When YCl3 in R-3c is calculated with r2SCAN, averaged at 300 K, over all directions, the average effective mass of holes is 4.09 m_e.